Calculated properties

transition state of the gas-phase ligand exchange Rh(hfac)(CO)2 + AlH(CH3)2 → RhH(CO)2 + Al(hfac)(CH3)2, singlet path, step 2 of 2; hfac: hexafluoroacetylacetonate
functional: ωB97X-D3(BJ)
r_Rh–O (bond cleaved in the reaction): 2.09 Å
Mayer bond order for the rhodium–oxygen bond that undergoes cleavage in the reaction: 0.19
r_Al–H (bond cleaved in the reaction): 1.96 Å
Mayer bond order for the aluminum–hydrogen bond that undergoes cleavage in the reaction: 0.23
distance between the Rh and H atoms that become bonded in the reaction: 1.62 Å
rhodium-hydrogen bond order from Mayer analysis for the bond that the reaction forms: 0.65

gas-phase protolysis Rh(acac)(cod) + CH3CH(CH3)OH → Rh(CH3CH(CH3)O)(cod) + Hacac, Hacac: acetylacetone (enol), acac: acetylacetonate, cod: 1,5-cyclooctadiene
functional: ωB97X-D3(BJ)
Rh–O bond distance (reacting bond, first reactant): 2.05 Å
Mayer bond index for the Rh-O bond that reacts in the first reactant: 0.70
Hirshfeld charge of Rh in the first reactant: 0.34 e
r(H-O) for the reacting bond of reactant 2: 0.96 Å
Mayer bond order of the reacting H-O bond in the second reactant: 0.98